Computed values

Q: What does DFT (r2SCAN) give for AcRh (Pnma, #62)?
A: The magnetic moment is 0.00 μB/atom.

Q: What does r2SCAN+rVV10 give for ordered Ga1.5Al0.5O3 (Pna21, #33)?
A: The bulk modulus is 212 GPa.

Q: What does r2SCAN+rVV10 give for CsRbGdLuO4 (P2/m, #10)?
A: The formation energy is -2.94 eV/atom.

Task: estimate the DFT (r2SCAN) result for CsZr2N3 (P-3m1, #164).
Answer: share of the equilibrium shape on its main form of face 58 %, elongation of the equilibrium shape 1, sphericity of the equilibrium shape 0.62 and formation energy of a 5 nm particle -1.355 eV per atom

Q: What does r2SCAN+rVV10 give for InSbTe2 (R-3m, #166)?
A: The bulk modulus is 40 GPa.

Q: What does hybrid DFT (HSE06) give for MgZrO3 (R3c, #161)?
A: The calculated least direct gap is 6.53 eV, the density is 4.74 g/cm³ and the energy above competing phases is 42 meV/atom.

Task: estimate the DFT (r2SCAN) result for RbNaCuP (Pmmn, #59).
Answer: magnetic moment 0.00 μB/atom

Q: What does r2SCAN+rVV10 give for RbSnGeSiP3 (C2/m)?
A: The volume is 25.9 Å³/atom.